1. gaseous CF3CH2OCF2CHF2⁻, doublet, in loosely held pieces, anion of: 1,1,2,2-tetrafluoroethyl 2,2,2-trifluoroethyl ether: ωB97X-D3(BJ) closest C-F distance 1.349 Å, shortest C-C distance 1.475 Å, closest C-H distance 1.092 Å, closest C-O distance 1.245 Å